DFT results

reaction Ti(N(CH3)2)* → Ti(CH3NCH2)* + H* on Si-terminated C54-TiSi2(111) by rev-vdW-DF2 (remark: this method puts whole depositions too far uphill) → reaction energy for separately adsorbed reactants and products 0.48 eV
pristine Cu(111), C atom (in C4H13AlN; bonded to 3 H and N; one of 2 alike) of reacted AlH3(NEtMe2) (split into C4H13AlN (on Cu) and H (on Cu)), θ = 1.14 nm⁻² by r2SCAN ΔSCF on r2SCAN+rVV10 geometries (remark: not checked against measurements; other products may be lower) → initial-state part of the C 1s shift (relative to C bonded to 3 H and N in gaseous AlH3(NEtMe2), after adding the adsorbate-free surface's work function) 1.29 eV
gaseous (SiH3)2O, name: disiloxane by binary-encounter-Bethe (BEB) theory on Hartree-Fock orbitals with an ωB97M-V threshold (remark: not checked against measurements) → σ_ion (total, electron impact, 12 eV) 0.0924 Å², σ_ion (total, electron impact, 15 eV) 0.961 Å², σ_ion (total, electron impact, 20 eV) 3.11 Å², σ_ion (total, electron impact, 30 eV) 6.38 Å², σ_ion (total, electron impact, 50 eV) 8.80 Å², σ_ion (total, electron impact, 70 eV) 9.23 Å²
gas-phase dissociative electron attachment e⁻ + AlMeBr2 → AlMeBr + Br⁻ by B2GP-PLYP-D3(BJ)//ωB97X-D3(BJ) (remark: not checked against measurements) → 0 K thermochemical threshold energy 1.10 eV
C₂H₂/cubic TaN(100) adsorption system (bare surface, distorted), non-dissociative adsorption, θ = 0.65 nm⁻² by rev-vdW-DF2 (remark: the thin slab distorts; the surface is metastable, as it has a lower form; a bond of the surface opens) → shortest bond from adsorbate C to surface Ta 2.17 Å
B* on Rh(111), B areal density 1.8 nm⁻², minimum-energy site by rev-vdW-DF2 → height of B relative to the top atomic plane of the clean surface 1.13 Å, shortest B–Rh distance 1.97 Å, net charge on boron (Bader partitioning) 0.40 e
Al₂O₃ film on the In₀.₅Ga₀.₅As(110) substrate, As atom (bonded to 2 Ga at 2.46 Å and 1 In at 2.67 Å; 2.5 Å from the defect's centre; 0.5 Å into the In0.5Ga0.5As from the interface) at a Ga dangling bond (backed by three As) (charge +1; 1.3 Å into the In0.5Ga0.5As from the interface) in a stack by HSE06 ΔSCF (remark: atoms' shifts narrowly missed their lab check; one small model of the interface; the alloy is an ordered stand-in) → As 3d core-level shift relative to the mean binding energy inside defect-free In₀.₅Ga₀.₅As 0.26 eV
non-crystalline SiO₂ with 4.1 surface OH groups per square nanometer, reaction O-H* + AlMe2(OiPr) → O-AlMe(OiPr)* + CH4 (AlMe2(OiPr) = isopropoxodimethylaluminium) at a full inhibitor layer of (dimethylamino)trimethylsilane (bound by SiMe3(NMe2) + H* → SiC3H9* + C2H7N; 2.8 per nm²), 1.45 nm² of surface per supercell by ωB97M-V//r2SCAN+rVV10 (remark: not checked against measurements; one patch of a glass that a learned potential made; the slab has a lower form) → apparent barrier (transition state vs. separated reactants) 0.19 eV, Ea from the adsorbed state 0.93 eV, ΔETS, inhibited minus uninhibited surface, each at its best site 1.13 eV, ΔE, separated reactants → adsorbed products -2.33 eV, ΔE_rxn (separated reactants → separated products) -2.15 eV
wurtzite GaN in P63mc, Sn on Ga's site next to interstitial H, charge 0, Cs symmetry by RPBE at r2SCAN's lattice → d(H–Sn) at the defect (72-atom host supercell, 1 k-point) 1.836 Å
non-crystalline SiCN hydrogenated to 39 at.% H (cell formula Si₃₆N₂₂C₂₈H₅₄), reaction Si-CH3 + H2S → Si-SH + CH4 of one molecule with one Si-CH3 bond, single representative site, bond length 1.85 Å, nearest neighbors 1 H, 2 N and 1 C for the attacked Si and 3 H and 1 Si for the leaving C, whose other bonds lie at 110°, 111° and 111° to the breaking bond by r2SCAN+rVV10 (remark: not checked against measurements; the glass is a bond-switching model) → reactant complex energy with respect to the isolated molecule and the empty glass -0.46 eV
bare W(110), reaction MoCl5 → MoCl4* + Cl* at a full inhibitor layer of benzaldehyde (bound by benzaldehyde → C7H5O* + ½ H2; 2.0 per nm²), 1.48 nm² cell by optB88-vdW//r2SCAN+rVV10 (remark: not checked against measurements; other bonds change too; the inhibitors move aside, over an unknown barrier) → ΔE, separated reactants → adsorbed products -0.54 eV
bare TiN(100), reaction [C4H9S]* + MoOCl4 → Cl* + [C4H9S]MoOCl3* at a full inhibitor layer of butanethiol (bound by BuSH → C4H9S* + ½ H2; 5.6 per nm²), less one molecule per cell,, 1.78 nm² cell by r2SCAN+rVV10 (remark: not checked against measurements; in the adsorbed product the ligand only bridges to the surface; other bonds change too; the reference layer relaxed to a lower form) → ΔE, separated reactants → adsorbed products -1.75 eV
rutile-structured TiO₂, (101) film at +2% biaxial strain, space group P1, the ideal rutile cell's axes by DFT-PBEsol (remark: not checked against measurements; undoped rutile TiO2 comes out much too soft) → average Ti polar off-centering along a 0.001 Å, average polar shift of Ti in the b direction 0.001 Å, c component of the average Ti polar displacement 0.000 Å, polarization P from ionic displacements and formal charges 0.3 μC/cm²
amorphous Si₃N₄, surface groups: 4.3 NH₂/nm² + 4.3 NH/nm², reaction [C2H4S2]H* + HfCl4 → [C2H4S2]HfCl3* + HCl at a full inhibitor layer of 1,2-ethanedithiol (bound by ethanedithiol + NH2* → C2H5S2* + NH3; 3.4 per nm²), 1.16 nm² surface unit cell, gas-phase pressure of 10 Pa by transition-state theory on rev-vdW-DF2//r2SCAN+rVV10 (remark: not checked against measurements; its edge-sharing tetrahedra may be unusually reactive; one patch of a glass that a learned potential made; the reference layer relaxed to a lower form; the slab has a lower form; with estimated vibrations) → log10 of the net turnover frequency in s⁻¹ at 150 °C, neglecting competing reactions -0.6, log10 of the net turnover frequency in s⁻¹ at 250 °C, neglecting competing reactions -0.6, log10 of the net turnover frequency in s⁻¹ at 350 °C, neglecting competing reactions -0.6
vacuum-separated Hf₀.₅Zr₀.₅O₂ (011) slab containing 8 cation layers and constructed from the monoclinic structure (space group P21/c), alternating Hf and Zr planes, bare surfaces by HSE06 on r2SCAN+rVV10 geometries (remark: this method missed its lab check; the k-mesh can miss a band edge) → mean bulk-based ionization potential (IP) of the top and bottom surfaces 6.96 eV
Mo((CH3)3CN)2(N(CH3)2)2 adsorbed on Mo(321) by optB88-vdW//rev-vdW-DF2 (remark: the same calculation in rev-vdW-DF2 missed its lab check; some starts fell apart, so it may be short-lived) → adsorption energy ΔE_ads (exothermic negative) -4.67 eV, formation energy relative to Mo(s), CH₄(g), NH₃(g) and H₂(g) 5.45 eV
F occupying the oxygen site in underdense a-InGaZnO₄ (ρ = 4.75 g cm⁻³), net charge +1, twofold-coordinated fluoride, Ga–F = 1.91 Å, In–F = 2.21 Å by DFT-r2SCAN (remark: a learned potential made the glass) → highest defect-mode frequency in the harmonic, fixed-host approximation 399 1/cm, Bader effective charge of that F -0.78 e
H₃O⁺-assisted cleavage of the Si-Si bond in the silicon model cluster Si(OH)₃-SiH₃ by HF in water, associative reaction path, 1 M etchant as a preformed complex, 3 added explicit waters by LC-ωPBE-D3(BJ)/SMD//B3LYP-D4 (remark: this method missed its lab check) → Gibbs free energy barrier at 25 °C (largest rise from the reactants or any preceding minimum) 118.8 kJ mol⁻¹, log10 of the pseudo-first-order Eyring rate constant per bond in s⁻¹ at 25 °C and 1 mol/L preassociated etchant -8.0
acetylacetonate species AlH(acac) adsorbed on the (0001) face of ruthenium, acac: acetylacetonate by optB88-vdW//rev-vdW-DF2 (remark: the same calculation in rev-vdW-DF2 missed its lab check) → formation energy relative to Al(s), CH₄(g), H₂O(g) and H₂(g) 1.13 eV
the second transition state in the aqueous cleavage of the Si-C bond of Si(OH)3-CH3 (a cluster model of a low-k organosilicate) by HF with H3O⁺, 3 further explicit waters, etchant at 1 mol/L, its parts already together, associative path; at this point: Si-C breaks and 2 H transfers by B3LYP-D4/C-PCM → length of the Si–C bond to the leaving group 2.042 Å, imag. freq. (abs. value) 1261 1/cm
In–N bond cleavage in [In(OH)₃–NH₂]⁻ (a cluster model of InN in alkaline solution) by aqueous OH⁻, hydrolysis reaction, 3 additional explicit waters, etchant concentration 1 mol/L by PBE0-D3(BJ)/SMD//B3LYP-D4 (remark: this method missed its lab check; continuum solvation is poor at so high a charge; includes the metal's uptake of water; the metal may hold too few waters) → ΔGRC relative to isolated reactants (T = 25 °C) -19.0 kJ mol⁻¹, transition-state Gibbs energy with respect to the separated reactants (In–N scission, 25 °C) 0.8 kJ mol⁻¹, relative free energy of the product complex (PC) at 25 °C, with the sum of the isolated reactants set to zero -16.5 kJ mol⁻¹
the gas-phase reaction Pb(NMe2)4 → PbH(NMe2)3 + MeN=CH2 by transition-state theory on r2SCAN-D4//PBE0-D3(BJ) (remark: not checked against measurements; the program warned about an electronic state) → log10 k∞ (s⁻¹) at 200 °C 4.5, log10 k∞ (s⁻¹) at 300 °C 6.4, log10 k∞ (s⁻¹) at 400 °C 7.7
a-Ga-Zn-O (cation ratio Ga:Zn = 1:2), 11 O atoms (those within 4 Å of the defect) at an O vacancy (charge 0; the missing O was bonded to 2 Ga and 2 Zn; nearest metals Ga at 1.6 Å, Ga at 1.7 Å, Zn at 2.6 Å, Zn at 2.8 Å and Zn at 3.3 Å) by DFT-r2SCAN (remark: not checked against measurements; a learned potential made the glass; includes a lasting rearrangement of the glass) → average initial-state O 1s core-level binding energy shift relative to the same atoms in the defect-free structure -0.09 eV
aqueous [Pb(NH₃)₅]²⁺ ion, roughly square pyramidal, singlet by ωB97M-V/SMD//B3LYP-D4 with no outer waters → q_IAO(Pb) 1.15 e, IAO fragment charge averaged over the NH3 ligands 0.17 e, maximum hydrogen IAO charge 0.333 e
interstitially dissolved C at the Σ3 (111)[11̄0] symmetric tilt grain boundary in CsCl-type NiAl, solute concentration per unit boundary area: 1.76 nm⁻² by r2SCAN + Landauer transport (remark: this method missed its lab check on pure metals' clean boundaries; may not be converged) → change in specific resistance relative to the clean grain boundary 0.253 fΩ m², RA product 0.953 fΩ m², average electron reflection coefficient 50.7 %, area-normalized Landauer conductance 0.5324 ×10¹⁵ S/m²
monoclinic (P21/c) ZrO2 with Y on 6.25% of the cation sites and compensating vacancies on 1.56% of the O sites, clamped to the polar phase's (001) plane at -2% biaxial strain, in its own lowest orientation, one quasi-random Zr30Y2O63 cell by HSE06 on r2SCAN+rVV10 geometries (remark: not checked against measurements) → ΔE vs. polar Pca21 film -35.3 meV per formula unit
HF-mediated Si–N bond breaking with H₃O⁺ participation in the Si(NHSiH₃)(OH)₂-NHSiH₃ cluster model of SiN_x in aqueous media, associative reaction path, 1 M etchant as a preformed complex, 3 added explicit waters by ωB97M-V/SMD//B3LYP-D4 (remark: this method missed its lab check; no saddle was found, so a constrained structure stands in for it) → ΔG‡ for Si-N bond cleavage via TS3 measured from the separated reactants at 25 °C -10.7 kJ mol⁻¹
polar orthorhombic (Pca21) ZrO2 with In on 3.12% of the cation sites and Ta on 3.12% of the cation sites, stress-free, one quasi-random Zr30InTaO64 cell, single domain, axis 1 the long one and 3 along the polarization as counted from fluorite by DFT-HSE06 (remark: not checked against measurements) → elastic stiffness C11 336 GPa, elastic stiffness C22 399 GPa, elastic stiffness C33 392 GPa, elastic stiffness C23 129 GPa, elastic stiffness C13 95 GPa, elastic stiffness C12 129 GPa
amorphous-phase Y₂Si₂O₇, reaction Y-O + H2O → Y-OH + H-O of one molecule with one Y-O bond, for a single typical 2.37 Å bond, target Y 7-fold coordinated by O, leaving O attached to 1 Si and 2 Y at 87° and 129° to the bond by PBE0-D3(BJ) on r2SCAN+rVV10 geometries (remark: barely checked against measurements; a learned potential made the glass; other bonds change too; probably about 0.2 eV too low, to judge by coupled cluster on molecules; the search is unsure in glasses with a metal; next to no barrier is left with zero-point energy; the attacked bond doesn't fully break) → Ea (from the molecule's lowest state next to the bond) 0.07 eV
the gas-phase dissociative ionization e⁻ + HfMe(NMe2)2 → Hf(NMe2)2⁺ + CH3 + 2 e⁻ by r2SCAN-D4//ωB97X-D3(BJ) (remark: not checked against measurements) → 0 K thermochemical threshold energy 8.62 eV
F on O's site in free-standing monolayer SnO by r2SCAN+rVV10 with spin–orbit coupling (remark: such values missed their lab check) → charge-state transition level (0/+) referenced to the VBM 1.91 eV, charge-state transition level (0/+) under the CBM 1.49 eV, ε(+1/0) − E_vac -3.95 eV, charge-state transition level (-/0) referenced to the VBM 2.70 eV, charge-state transition level (-/0) under the CBM 0.71 eV, ε(0/-1) − E_vac -3.16 eV
Si2N2O in Cmc21, vacancy of Si, charge 0, atom: O with 1 Si at 1.56 Å, 2.5 Å from the defect by DFT-r2SCAN (remark: the vacancy's electrons may be shared out unevenly) → QTAIM atomic charge of O in the ground state -1.52 e, Δq_Bader(O) relative to the pristine bulk 0.12 e